## borosilicate glass with a 4:15 molar ratio of boron to silicon (model composition Si₃₀B₈O₇₂), one triplet O2 molecule, at one cell's bottleneck, in a ring of 8 Si and 8 O atoms, centred 1.98 Å from the nearest atom of the undisturbed glass, closest contact O to B 2.60 Å
rev-vdW-DF2 on r2SCAN+rVV10 geometries results
remark: not checked against measurements; the glass is a bond-switching model; the search can miss sites where the gas takes an electron or reacts
barrier to permeation (highest point of the easiest path through the glass, relative to the free gas): 0.65 eV
barrier to diffusion (highest point of the easiest path through the glass, relative to the lowest site): 0.93 eV

## GeSe₂ in non-crystalline form, one Kr atom, at one cell's bottleneck, centred 2.55 Å from the nearest atom of the undisturbed glass, closest contact Kr to Se 3.06 Å
rev-vdW-DF2 on r2SCAN+rVV10 geometries results
remark: not checked against measurements; a learned potential made the glass
barrier to permeation (highest point of the easiest path through the glass, relative to the free gas): 0.97 eV
barrier to diffusion (highest point of the easiest path through the glass, relative to the lowest site): 1.22 eV

## amorphous GeS2, one CO2 molecule, at one cell's bottleneck, in a ring of 10 Ge and 10 S atoms, centred 2.76 Å from the nearest atom of the undisturbed glass, closest contact O to S 2.96 Å
rev-vdW-DF2 on r2SCAN+rVV10 geometries results
remark: not checked against measurements; a learned potential made the glass
barrier to permeation (highest point of the easiest path through the glass, relative to the free gas): -0.03 eV
barrier to diffusion (highest point of the easiest path through the glass, relative to the lowest site): 0.34 eV

## TiSi₂O₆ in non-crystalline form, one N2 molecule, at one cell's bottleneck, in a ring of 2 Ti, 4 Si and 6 O atoms, centred 2.24 Å from the nearest atom of the undisturbed glass, closest contact N to O 2.55 Å
rev-vdW-DF2 on r2SCAN+rVV10 geometries results
remark: not checked against measurements; a learned potential made the glass; bonds of the glass change
barrier to permeation (highest point of the easiest path through the glass, relative to the free gas): 0.98 eV
barrier to diffusion (highest point of the easiest path through the glass, relative to the lowest site): 1.23 eV